Calculated properties

Within PBE0-D3(BJ), the gas-phase reaction WOF2 → WOF + F is found to have a reaction enthalpy at 298 K of 560.7 kJ/mol and a reaction entropy at 298 K and 1 bar of 145 J/(mol K).
Within ωB97M(2)//PBE0-D3(BJ), the gas-phase reaction Sc2Cl6 → 2 ScCl3 (remark: not checked against measurements) is found to have a dissociation enthalpy at 298 K of 207.8 kJ/mol.
the reaction Ni(EtCp)2* + O* → Ni(cyclo[C(CHCH3)CHCHCHCH])(EtCp)* + OH* on Ni(111) was studied in optB88-vdW//rev-vdW-DF2 (remark: this method puts whole depositions too far uphill), where its reaction energy (each species adsorbed separately) equals -1.31 eV.
Within LAK on r²SCAN geometries, an O atom (bonded to 2 In and 1 Ga; 3.77 Å from the defect) (the lower in coupling of 2 such) at interstitial H (charge +1; as a hydroxyl; nearest metals Ga at 2.3 Å, In at 2.7 Å, In at 2.8 Å, Ga at 2.8 Å and In at 3.0 Å) in InGaZnO₄ in the amorphous phase (remark: such values missed their lab check; a learned potential made the glass) is found to have a quadrupole coupling C_Q of ¹⁷O of 5.31 MHz.
Within optB88-vdW//r²SCAN+rVV10, the reaction C5H13O2Si* + H2O → C5H14O3Si + H* at a full inhibitor layer of trimethoxy(propyl)silane (bound by Si(nPr)(OMe)3 + H* → SiC5H13O2* + CH4O; 1.6 per nm²) on a-Ta₂O₅ with an OH site density of 4.7 sites/nm² (surface cell area 1.27 nm²) (remark: r2SCAN+rVV10 missed its lab check on layers' densities and losses; one patch of a glass that a learned potential made; other bonds change too; the slab has a lower form) is found to have an activation barrier (from the adsorbed state) of 2.54 eV, a transition-state energy (relative to the separated reactants) of 2.00 eV, a reaction energy (from the separated reactants to the adsorbed products) of -0.15 eV, a reaction energy (from the separated reactants to the separated products) of 1.70 eV and a desorption energy of the gaseous product of 1.85 eV.
The reaction Si3H8(g) → Si2H5* + SiH3* (dissociative adsorption; the two halves go to facing atoms of two dimer rows) at whichever two nearby dimer atoms give the lowest path (bare Si and bare Si) on clean silicon (001) surface with a 2×1 reconstruction (2.36 nm² supercell) was studied in transition-state theory on rev-vdW-DF2//r²SCAN+rVV10 (remark: r2SCAN+rVV10 missed its lab check on barriers; a lower path may exist; a state with two lone dangling bonds may have a lower, spin-polarized form; its electronic state is in doubt), where its log10 of the rate of crossing the barrier in s⁻¹ (from the gas at 1 Torr, per free site, 400 °C) equals -2.1, its log10 of the rate of crossing the barrier in s⁻¹ (from the gas at 1 Torr, per free site, 600 °C) equals -1.3, its log10 of the rate of crossing the barrier in s⁻¹ (from the gas at 1 Torr, per free site, 800 °C) equals -0.7, its log10 of the rate of crossing the barrier in s⁻¹ (from the gas at 1 Torr, per free site, 1000 °C) equals -0.3, its log10 of the rate constant of crossing the barrier in s⁻¹ (from the adsorbed state, 400 °C) equals 4.3 and its log10 of the rate constant of crossing the barrier in s⁻¹ (from the adsorbed state, 600 °C) equals 6.3.
Within r²SCAN+rVV10, centrosymmetric orthorhombic (Pbcn) HfO₂ with Yb dopants on 6.25% of the metal sites and dopant-compensating vacancies on 1.56% of the O sites (0 GPa, Hf₃₀Yb₂O₆₃ quasirandom supercell, single configuration) is found to have a mean Bader charge of Yb of 2.22 e, a mean Bader charge of Hf of 2.73 e and a mean Bader charge of O of -1.37 e.
Within ωB97M-V without VV10//ωB97X-D3(BJ), gaseous SeCl(SH) (name: chloro(sulfanyl)selenium) (remark: not checked against measurements) is found to have a mean static electronic polarizability of 9.81 Å³.
Within harmonic transition-state theory on optB88-vdW//rev-vdW-DF2, the reaction Al(CH3CH(CH2)CH3)(EtCp)* → Al(CH3CH(CH2)CH3)* + (EtCp)* on Al/Co-terminated CoAl(110) (remark: the same calculation in rev-vdW-DF2 missed its lab check on barriers; the program warned about an electronic state) is found to have a log10 of the forward rate constant in s⁻¹ (200 °C) of 8.5, a log10 of the forward rate constant in s⁻¹ (300 °C) of 9.3 and a log10 of the forward rate constant in s⁻¹ (400 °C) of 9.9.
Within HSE06 on r²SCAN+rVV10 geometries, wurtzite-structure GaN containing 25 at.% calcium and 25 at.% silicon relative to total cations (stress-free, single Ga₂₄Ca₁₂Si₁₂N₄₈ special quasirandom structure, lowest-barrier path found without constraints for polarization reversal in 48 formula units) (remark: not checked against measurements) is found to have a switching barrier of 51.9 meV per formula unit.
Within PBE0-D3(BJ)//ωB97X-D3(BJ), the MoCl₂ + I⁺ + 2e⁻ channel in the electron ionization of gas-phase MoCl₂I (remark: not checked against measurements; includes a large, rough spin-orbit shift) is found to have a thermochemical threshold energy at 0 K of 13.03 eV.
A C atom (in CH3; bonded to 3 H, and to 3 Mo of the surface) of reacted SiMe2(NMe2)2 (split into C5H15N2Si (on Mo) and CH3 (on Mo)) on pristine molybdenum (110) substrate (surface concentration Γ = 0.89 nm⁻²) was studied in r²SCAN ΔSCF on r²SCAN+rVV10 geometries (remark: its lab check passed, but had no case like this; other products may be lower), where its core-level C 1s binding energy (from the Fermi level, calibrated to one measured line) equals 284.28 eV.
LuNi4B (P6/mmm) ((10-10) top surface, current along [-12-10], single crystal with fully diffuse surfaces) was studied in r²SCAN + a Boltzmann size-effect model (remark: not checked against measurements; its bulk resistivity comes from a calculation that missed its lab check), where its thin-film resistivity at 295 K (5 nm thick) equals 44.0 μΩ cm, its thin-film resistivity at 295 K (10 nm thick) equals 35.7 μΩ cm and its thin-film resistivity at 295 K (20 nm thick) equals 31.1 μΩ cm.
Within r²SCAN+rVV10, substoichiometric polar Pca2_1 Hf₀.₇₅Zr₀.₂₅O₂ with uncompensated oxygen vacancies occupying 4.69% of the O sublattice (zero stress, one Hf₂₄Zr₈O₆₁ SQS supercell, coherent switching path through the t-phase) (remark: not checked against measurements) is found to have a switching barrier of 66.2 meV per formula unit, an energy of the reversed state relative to the start, with the dopants left in place of 5.1 meV per formula unit and a spontaneous polarization (half the charge switched along c) of 55.1 μC/cm².
Within transition-state theory on optB88-vdW//r²SCAN+rVV10, the reaction [C2H5O]* + Ru(PhEt)(Et-chd) → [C2H5O]Ru(PhEt)* + Et-chd (Ru(PhEt)(Et-chd) = (1-ethyl-1,4-cyclohexadiene)(ethylbenzene)ruthenium) at a full inhibitor layer of ethanol (bound by EtOH → C2H5O* + ½ H2; 6.7 per nm²) on bare TiN(100) slab (supercell area 1.78 nm², p_gas = 10 Pa) (remark: not checked against measurements; from a constrained structure, not a true saddle; with estimated vibrations) is found to have a log10 of the reaction probability per collision (250 °C) of -55.4.
A C atom (bonded to 3 H and C) of intact adsorbed EtSH on clean NiSi(010) (Pnma setting, b the shortest axis) (surface concentration Γ = 0.89 nm⁻²) was studied in r²SCAN on r²SCAN+rVV10 geometries (remark: the thin slab distorts; the surface is metastable, as it has a lower form; at best metastable, as a reacted form is lower), where its Bader charge of C (ground state) equals 0.03 e.